We ran PBEsol on a cadmium substitutional on silicon in 3C-SiC (F$\bar{4}$3m) (in the q = -2 charge state) (remark: from a small supercell, whose images affect the defect strongly) and found that its diagonal element of the isotropic on-site force-constant matrix of Cd is 15.3 eV/Å².